half-Heusler CoSnTa, P_Sn, 1 in 8; r2SCAN (remark: doubtful: the moment doesn't fit the electron count, so bands are partly filled on this k-mesh); total spin magnetic moment of the cell 0.777 μ_B; maximum local spin moment 0.098 μ_B
LaPtGe2 [P21/m]; HSEsol; near-Fermi-level density of states (DOS, window half-width ≈ 0.4 eV) 0.316 states/eV per atom